Computed values

Q: What does RPBE on r2SCAN+rVV10 geometries give for single Sb atom on free-standing monolayer 1H-WS₂ with one S of the top layer substituted by O (remark: not checked against measurements; assumes that the spin changes freely)?
A: The Eb(top→bottom) through the sheet, referenced to the landing site is 7.76 eV and the crossing barrier from the lower face to the upper face, with the landed adatom as initial state is 7.80 eV.

Task: estimate the r2SCAN+rVV10 result for one Zn atom on free-standing pristine monolayer 1T-HfS2 (remark: not checked against measurements; may not be converged).
Answer: Eb for penetration through the sheet, from the landing site 3.42 eV

Q: What does RPBE on r2SCAN+rVV10 geometries give for lone Ir adatom on a suspended h-BN sheet, one layer thick, with a tetravacancy of one N and its three neighbours, its 6 edge atoms each saturated with one H (remark: not checked against measurements)?
A: The Eb for penetration through the sheet, from the landing site is 0.89 eV.

Task: estimate the RPBE on r2SCAN+rVV10 geometries result for one Sb atom on a free-standing octahedral (1T) HfS₂ monolayer missing one S atom from its upper face (remark: not checked against measurements; may not be converged).
Answer: Eb(top→bottom) through the sheet, referenced to the landing site 4.15 eV and crossing barrier from the lower face to the upper face, with the landed adatom as initial state 2.03 eV